DFT results

gaseous Co(NH2NH)(EtCp) by ωB97M-V//ωB97X-D3(BJ) => energy of the quartet relative to the doublet 16.7 kJ/mol